Computed values

Q: What does HSE give for orthorhombic SnSc$_4$Se$_3$ (Cmmm) (biaxially strained by -0.75% in the (010) plane)?
A: The computed electronic band gap is 0.00 eV.

Task: estimate the GGA-PBEsol result for orthorhombic InAu$_2$Sm$_2$ (Cmmm).
Answer: cell volume per atom 24.7 Å³/atom